r2SCAN meta-GGA predicts that Co2(AsO4)Cl in P4/nmm has a net magnetic moment of 0.00 μB/atom. r²SCAN+U gives Li3NiO3 in Pnnm (remark: the magnetic order is undecided) a net magnetic moment of 0.14 μB/atom. GGA-PBEsol predicts that NiAs-type ScTe has a net magnetic moment of 0.00 μB/atom. r2SCAN meta-GGA predicts that ScAsO3 in R3c has a net magnetic moment of 0.00 μB/atom. r²SCAN+rVV10 predicts that K2Ca3Br8 in C2/m has a net magnetic moment of 0.00 μB/atom. r²SCAN+U predicts that inverse spinel Li2NiF4 in P4122 (remark: the magnetic order is undecided) has a net magnetic moment of 0.29 μB/atom. r2SCAN meta-GGA predicts that Nb6Mo5Rh in Immm has a net magnetic moment of 0.00 μB/atom. HSE06 hybrid DFT predicts that YbCrO3 in Pnma has a net magnetic moment of 0.00 μB/atom. r²SCAN+U predicts that ScMoO2 in C2/c has a net magnetic moment of 0.00 μB/atom. r2SCAN meta-GGA predicts that BaSrO2 in Fd-3m has a net magnetic moment of 0.00 μB/atom. r²SCAN+rVV10 predicts that LiAgF2 in R-3m has a net magnetic moment of 0.00 μB/atom. r²SCAN+rVV10 gives ScSeS in Pnma a net magnetic moment of 0.00 μB/atom. r2SCAN meta-GGA gives KGdS2 in R-3m (remark: the magnetic order is undecided) a net magnetic moment of 0.00 μB/atom. r2SCAN meta-GGA predicts that Ag2NiF4 in P21/c has a net magnetic moment of 0.00 μB/atom. r2SCAN meta-GGA predicts that Nb3O in R-3c has a net magnetic moment of 0.00 μB/atom. r2SCAN meta-GGA gives half-Heusler ScNiBi a net magnetic moment of 0.00 μB/atom. r2SCAN meta-GGA predicts that LiAlSe2 in Pna21 has a net magnetic moment of 0.00 μB/atom. r²SCAN+U predicts that Zr15VO32 in P1 (remark: the magnetic order is undecided) has a net magnetic moment of 0.02 μB/atom. r2SCAN meta-GGA gives SrZn2N2 in P-3m1 a net magnetic moment of 0.00 μB/atom. r2SCAN meta-GGA predicts that chalcopyrite BeSiAs2 in I-42d has a net magnetic moment of 0.00 μB/atom. r²SCAN+U gives raspite (PbWO4) in P21/c a net magnetic moment of 0.00 μB/atom. r2SCAN meta-GGA gives BeAl2SiN4 in Pc a net magnetic moment of 0.00 μB/atom. r2SCAN meta-GGA predicts that FeAlSi in I4mm (remark: the magnetic order is undecided) has a net magnetic moment of 0.00 μB/atom. r2SCAN meta-GGA gives AlZrTaO6 in P42nm a net magnetic moment of 0.00 μB/atom. r2SCAN meta-GGA predicts that CaMn6GaGe5 in P-6m2 has a net magnetic moment of 0.00 μB/atom. r2SCAN meta-GGA gives FeCuAl in P4/nmm a net magnetic moment of 0.77 μB/atom. r2SCAN meta-GGA predicts that TiSn2O6 in P42/mnm has a net magnetic moment of 0.00 μB/atom. r²SCAN0 predicts that HfMoO4 in Cmmm (remark: the magnetic order is undecided) has a net magnetic moment of 0.33 μB/atom. r2SCAN meta-GGA predicts that NaYS2 in R-3m has a net magnetic moment of 0.00 μB/atom. r2SCAN meta-GGA gives NbVGaC in P-3m1 a net magnetic moment of 0.00 μB/atom. HSE06 hybrid DFT gives HgZnSi2P4 in I-4 a net magnetic moment of 0.00 μB/atom. HSE06 hybrid DFT predicts that α-Al2O3 has a net magnetic moment of 0.00 μB/atom.